Simulation summary

formula; case; theory; remark; result
SnCl4 adsorbed on fluorinated α-Al2O3(0001), with 15.3 bridging F per nm²; coverage 0.73 per nm², intact; ωB97M-V//r2SCAN+rVV10; not checked against measurements; adsorption energy (negative if bound) -0.39 eV
HCl on the (101) surface of α-cristobalite SiO₂ carrying 4.9 Si–H groups per nm²; coverage 0.61 per nm², intact; HSE06-D3//r2SCAN+rVV10; not checked against measurements; adsorption energy (negative if bound) -0.27 eV
pyrrole adsorbed on Mo(110), with half a layer of O in threefold hollows (2×1); coverage 0.89 per nm², intact; vdW-DF2; not checked against measurements; adsorption energy (negative if bound) -0.70 eV
BCl₃ on H-terminated Si(110), all top-layer Si dangling bonds capped by H; coverage 0.80 per nm², intact; r2SCAN+rVV10; not checked against measurements; adsorption energy (negative if bound) -0.28 eV
HfCp2Cl2 adsorbed on amorphous HfO2 with 6.7 OH per nm²; coverage 0.84 per nm², intact; ωB97M-V//r2SCAN+rVV10; "not checked against measurements; one small patch, and a learned potential made the glass"; adsorption energy (negative if bound) -1.51 eV
Ru(tmm)(CO)3 adsorbed on Ru(0001); tmm: trimethylenemethane; optB88-vdW//rev-vdW-DF2; "the same calculation in rev-vdW-DF2 missed its lab check; some starts fell apart, so it may be short-lived"; "adsorption energy (negative if bound) -3.22 eV; formation energy (against Ru(s), CH4(g), H2O(g) and H2(g)) 6.72 eV"